formula; symmetry; case; theory; result
tetragonal NiCoSi₄; P4/mmm, no. 123; -2.25% axial strain along [100] at fixed cross-section; MACE-MPA-0 (machine-learned potential); "energy relative to the unstrained cell 6.556 meV/atom; uniaxial stress, positive in tension -7.279 GPa"
orthorhombic PtHfSi; Pnma, no. 62; +1.5% (001) biaxial strain; PBEsol; "energy relative to the unstrained cell 7.910 meV/atom; mean in-plane stress, positive in tension 5.218 GPa"